Compound & Symmetry & Functional & Enthalpy of formation [eV/atom] \\
\hline
orthorhombic AlAg$_2$BO$_4$ & Pca2$_1$ & r2SCAN meta-GGA & -1.85 \\
orthorhombic RuInSrO$_5$ & Pbam & r2SCAN meta-GGA & -1.88 \\
monoclinic Pb$_3$Se$_4$ & P2 & r2SCAN+rVV10 & -0.55 \\
hexagonal ordered Rb$_{0.5}$Na$_{0.5}$S & P$\bar{6}$2m & r2SCAN+rVV10 & -1.00 \\
BaIn2RuO6 & Pnma & r2SCAN meta-GGA & -1.83 \\
orthorhombic Al$_5$Sr$_3$P & Amm2 & r2SCAN meta-GGA & -0.50 \\
Co2Al2Si & P-3m1 & r2SCAN meta-GGA & -0.45 \\
tetragonal ZrOTe & P4/nmm & r2SCAN+rVV10 & -2.41 \\
hexagonal AgCaTe$_2$ & P6$_3$/mmc & r2SCAN meta-GGA & -0.75 \\
rhombohedral CrHo$_3$O$_6$ & R$\bar{3}$ & r2SCAN+U & -3.63 \\
Pd3Ga2O6 & C2/m & r2SCAN meta-GGA & -1.20 \\
tetragonal MnThSiN & P4/nmm & r2SCAN meta-GGA & -1.04 \\
ThAu2P2 & P-3m1 & r2SCAN meta-GGA & -0.75 \\
Hg3(BH4)2Te2 & C2 & r2SCAN+rVV10 & 0.01 \\
cubic Tc$_3$TaO$_{12}$ & Im$\bar{3}$m & r2SCAN meta-GGA & -1.72 \\
tetragonal PdSc$_3$H$_4$ & P4/mmm & r2SCAN meta-GGA & -0.78 \\